Computed values

BaCuGe3 (space group I4mm), (100) surface, 9.0 Å film by r2SCAN → work function φ 3.56 eV